Simulation summary

Q: What does r2SCAN+rVV10 give for SrAgO2 (Cmcm, No. 63)?
A: The maximum magnetic moment on an individual atom is 0.14 μB, the volume magnetization μ0M is 0.00 T and the energetic preference for ferromagnetism over the lowest-lying alternative ordering is -4 meV per magnetic atom.